Computed values

compound & space group & case & theory & remark & result \\
\hline
bare α-quartz SiO2(0001) with a siloxane-bridged termination & - & band of the symmetric C-H stretch of CH3 bonded to Si (3 modes per cell) at the reacting site after the step SiMe3(NMe2) → SiMe3* + NMe2*, 1.4 nm² cell & r2SCAN+rVV10 & the product may have lower forms & mean internuclear distance r of the bonds taking part in the stretch 1.094 Å; longitudinal Cartesian force constant between the bonded atoms 30.2 eV/Å² \\
α-Ga2O3:In (R-3c) with 1.56% of Ga replaced by In (6.5 × 10^20 cm^-3) & - & periodic array of neutral dopants, at the undoped r2SCAN lattice, no spin-orbit coupling & TASK on r2SCAN geometries & not checked against measurements & folding-corrected conduction band slope dE/dk relative to the undoped band's, at the energy one electron per dopant would fill up to 1; spectral weight of the unfolded conduction band at the level corresponding to one electron per dopant 100 %; indium admixture in the conduction band at the level reached if each dopant gave one electron 1.3 %; site-projected conduction-band weight (replaced atom, before doping, at the level reached with one electron per dopant) 0.9 % \\
amorphous indium gallium zinc oxide with an atomic ratio of In:Ga:Zn = 3:1:1 & - & In atom (bonded to 6 O at 2.12 to 2.30 Å), defect-free, quenched sample 8 & LAK on r2SCAN geometries & such values missed their lab check, which had only other elements; a learned potential made the glass & QCC C_Q for In-115 219 MHz \\
polar orthorhombic HfO2 & Pca21, No. 29 & strontium substitutional on hafnium complexed with an oxygen monovacancy, charge +1, spin 1/2, on the O site with 3 Hf at a mean 2.10 Å, about C1 symmetry, nucleus: Hf with 7 O at 2.05 to 2.26 Å, 2.08 Å from the atom with the most spin & HSE06 & this charge is never the stable one; the electron may be partly the host's own; the isotropic part lacks core polarization & ¹⁷⁷Hf A-tensor eigenvalue of smallest magnitude -21.1 MHz; ¹⁷⁷Hf A-tensor eigenvalue of intermediate magnitude -21.9 MHz; principal component of A(¹⁷⁷Hf) with the largest absolute value -23.5 MHz \\
amorphous indium gallium zinc oxide with an atomic ratio of In:Ga:Zn = 2:1:1 & - & Zn atom (bonded to 4 O; 3.11 Å from the defect) at an O vacancy holding one H (charge -1; as H on metal; the missing O was bonded to 3 In and 1 Zn; nearest metals In at 1.8 Å, In at 2.1 Å, Zn at 2.2 Å, In at 2.3 Å and Ga at 3.2 Å) & HSE06 on r2SCAN geometries & such values missed their lab check; a learned potential made the glass; it may ionize in a larger cell; metals trap two of the electrons, and in HSE06 such forms are almost never as stable as charge +1 & C_Q (e²qQ/h) of ⁶⁷Zn -13.8 MHz \\
anatase TiO2(001) hydroxylated to 4.7 terminal OH groups/nm² & - & N atom (in C8H25N4Ti; bonded to 2 C and Ti; accepting an H bond from O; one of 3 alike) of reacted Ti(NMe2)4 (turned into C8H25N4Ti (with H from the slab, on O)), coverage 0.78 per nm² & r2SCAN ΔSCF on r2SCAN+rVV10 geometries & its lab check passed, but had no case like this; the real surface's full reconstruction is left out; other products may be lower & BE(N 1s) relative to E_vac of the surface prior to adsorption (single-line experimental calibration) 403.49 eV \\
complex formed between Ga(C2H5)3 and CH3 prior to the gas-phase abstraction yielding Ga(CH3CH)(C2H5)2 and CH4 & - & doublet & ωB97M-V//ωB97X-D3(BJ) & not checked against measurements & enthalpy relative to the separated reactants at 298 K -21.6 kJ mol⁻¹ \\
GeS2 with an amorphous structure & - & one triplet O2 molecule, at one cell's lowest site, centred 3.28 Å from the nearest atom of the undisturbed glass, closest contact O to S 3.15 Å & rev-vdW-DF2 on r2SCAN+rVV10 geometries & not checked against measurements; a learned potential made the glass; the search can miss sites where the gas takes an electron or reacts & incorporation energy E_inc (free-gas reference, negative means bound) -0.23 eV \\
bare alpha-Al2O3 (0001) & - & W atom (bonded to O and 4 Cl, and to O of the surface) of intact adsorbed WOCl4, coverage 0.73 per nm² & r2SCAN ΔSCF on r2SCAN+rVV10 geometries & not checked against measurements; partly dissociated, with a bond stretched by over 18%; at best metastable, as a reacted form is lower; a bond of the surface opens; less sure for a transition metal in a compound & initial-state term of the W 4f7/2 core-level binding-energy shift relative to W with one O and 4 Cl neighbours in gaseous WOCl4 0.07 eV \\
P replacing Al at the θ-CuAl2(001)/WC-type TaN(0001) coincidence interface (Al-terminated CuAl2, N-terminated TaN) & - & one solute atom per 1.08 nm², matched at 3:15 surface cells, rotated by 15°, TaN strained by 0.1% and -3.7% & r²SCAN & not checked against measurements; an idealized interface, with no sites tried inside the TaN; may depend strongly on the coverage; the conductor would break within itself first; the fracture surfaces are metastable & bulk-to-free-surface segregation energy of a substitutional solute, bulk CuAl2 to CuAl2 fracture surface (negative ⇒ segregation favoured) -1.74 eV \\
Mg-substituted perovskite BaZrO3 (1 Mg on Ba sites per 8 formula units) & - & stress-free, space group Amm2, pseudocubic axes a ≤ b ≤ c & GGA-PBEsol & the same calculation in PBEsol on the r2SCAN+rVV10 structure missed its lab check & high-frequency dielectric constant along a 4.84; high-frequency dielectric constant along b 4.83; optical permittivity ε∞ along c 4.83 \\
Si2N2O & Cmc21 & P on Si's site, net spin 1 μB at charge 0 and 0 μB at charge -1 & DD-r2SCAN & one charge is never the lowest (negative U); it has rearranged away from the named sites; one vibration describes it poorly; such values missed their lab check & Huang-Rhys parameter for charge state 0, from the relaxed geometry of charge state -1 45; effective phonon frequency ħΩ for charge state 0 in the 0/-1 configuration coordinate diagram 56 meV; Huang-Rhys parameter for charge state -1, from the relaxed geometry of charge state 0 62; effective phonon frequency ħΩ for charge state -1 in the 0/-1 configuration coordinate diagram 42 meV; FWHM at 0 K of the luminescence from hole capture by a centre of charge -1 0.54 eV \\
a free-standing (110) film of 6 cation layers cut from tetragonal (P42/nmc) Hf0.5Zr0.5O2 & - & indexed on a 3.6 × 3.6 × 5.2 Å cell, Hf and Zr in alternate planes, with 1 × (O replaced by 2 Cl) on each face per 26 Å² cell & r2SCAN+rVV10 & not checked against measurements; the film left that phase as it relaxed, and what it became depends on the search; the bare film is only metastable & oxygen-to-chlorine substitution energy of the bare film per O replaced by 2 Cl (reactant HCl, byproduct H2O, negative if favorable) -2.060 eV \\
amorphous Ga-Zn oxide (Ga:Zn = 1:2) & - & O atom (bonded to 1 Ga and 3 Zn at 1.92 to 2.01 Å), defect-free, quenched sample 7 & LAK on r2SCAN geometries & such values missed their lab check; a learned potential made the glass & ¹⁷O C_Q 1.91 MHz \\
wurtzite ZnO & - & indium substitutional on zinc complexed with a zinc monovacancy, net spin 1 μB at charge 0 and 0 μB at charge -1 & r²SCAN & - & mass-weighted atomic displacement between the relaxed 0 and -1 charge states 1.06 amu^½ Å; maximum ionic displacement between the 0 and -1 charge states 0.05 Å \\
V_O near the a-Al2O3/a-SiO2 interface & - & 6.1 Å into the amorphous SiO2 from interface 1, total charge 0, reaction: among the atoms of Si-Si + H2O, a step that breaks O-H and forms Si-H & HSE06 & one path at one site in one model; may include a change elsewhere in the stack; not checked against measurements & EFS relative to neutral site + H2O(g) -3.78 eV \\
a single Fe adatom at a B step (with a triangular microfacet) of Ir(111) & - & - & transition-state theory on PBEsol with r2SCAN+rVV10's prefactor & the same calculation in r2SCAN+rVV10 missed its lab check on barriers & k_edge per path for hopping along the step foot (T = 25 °C) 380 s⁻¹; k_edge per path for hopping along the step foot (T = 100 °C) 36000 s⁻¹; k_edge per path for hopping along the step foot (T = 250 °C) 6.5e+06 s⁻¹; k_edge per path for hopping along the step foot (T = 400 °C) 1.2e+08 s⁻¹ \\
Nb_4/GaN(10-10) (clean surface) & - & unreacted with the surface & GGA-PBEsol & the same calculation in r2SCAN+rVV10 missed its lab check; the flat form isn't level & total energy difference, heaped or upright configuration minus flat-lying configuration 1.36 eV \\
InAlP2 in the P-4m2 structure with 12.5% Mg occupancy of the In sublattice (1.4×10²¹ cm⁻³) & - & ordered alloy, periodic array of neutral dopants, at the undoped r2SCAN lattice, no spin-orbit coupling & r²SCAN & the same calculation in HSE06 missed its lab check & calculated host band gap change from the same number of free holes alone (jellium countercharge, no dopant atoms) 0.054 eV; optical mass m_opt with the acceptors replaced by host atoms and jellium at the same hole count 0.702 m_0; unscreened ħω_p (undoped host, same hole concentration in jellium) 1.63 eV \\
gas-phase proton-transfer reaction HfCl2I2 + HI → HfClI3 + HCl & - & - & ωB97X-D3(BJ) & - & r(Hf–Cl) of the reacting bond in the first reactant 2.31 Å; Mayer's bond order for the reacting hafnium-chlorine bond in the first-listed reactant 1.19; Hirshfeld charge q_Hf in reactant 1 0.52 e; r(H-I) for the reacting bond of reactant 2 1.61 Å; H–I Mayer bond order in the second reactant (reacting bond) 0.99 \\
interstitially incorporated Ti in amorphous Ta40W35Si25 & - & relaxed from the largest voids, mean over sites & RPBE on r2SCAN geometries & not checked against measurements; a learned potential made the glass; the glass settled further at some sites & formation energy in the Ti-rich limit (bulk Ti reference) 0.71 eV \\
Si-Si bond cleavage in SiH(SiH3)2-SiH3 (a cluster model of silicon) by F⁻ in aqueous solution & - & 1 further explicit water, etchant at 1 mol/L, associative path & ωB97M-V/SMD//B3LYP-D4 & this method missed its lab check; no saddle was found, so a constrained structure stands in for it; with so few waters the separated reactants lie too high, so the etchant seems too reactive & electronic energy ΔE of the first TS (formation of the silicon-fluorine bond) with the isolated reactants as zero -22.1 kJ mol⁻¹ \\
amorphous In-Zn mixed oxide with a molar In-to-Zn ratio of 2:1 & - & O atom (bonded to 3 In and 1 Zn; 3.78 Å from the defect) at interstitial H (charge +1; as a hydroxyl; nearest metals In at 2.6 Å, In at 2.7 Å, In at 2.7 Å, Zn at 2.8 Å and In at 2.9 Å) & r²SCAN & not checked against measurements; a learned potential made the glass; includes a lasting rearrangement of the glass; without the cell's charged background, about 0.2 eV higher per unit of positive charge; with the core hole its sign may differ & ΔEB(O 1s, initial state) with respect to the pristine-film O average -0.21 eV; O 1s binding energy shift without final-state effects, relative to the same atom in the absence of the defect -0.01 eV \\
wurtzite AlN & P63mc, No. 186 & lithium substitutional on aluminum complexed with a silicon substitutional on aluminum, charge 0, spin 1/2, about C1 symmetry, nucleus: Li with 4 N at 1.93 to 2.36 Å, part of the defect, 2.36 Å from the atom with the most spin & HSE06 & - & A(⁷Li) principal value (smallest in magnitude) -2.00 MHz; intermediate-magnitude principal value of the ⁷Li hyperfine tensor -9.80 MHz; largest-magnitude principal value of the ⁷Li hyperfine tensor -10.1 MHz \\